Calculated properties

- one Au adatom on strained Ta(110) (ε_xx = ε_yy = +1.5%): r2SCAN+rVV10 distance to the closest Ta atom at the energetically most favorable site 2.67 angstrom, adatom z coordinate at its ground-state site, with the clean surface's topmost atom at z = 0 1.99 angstrom, Bader partial charge at the energetically preferred site -0.75 e, magnitude of the adatom's Hirshfeld magnetic moment (spin only) at the lowest-energy site 0.00 Bohr magnetons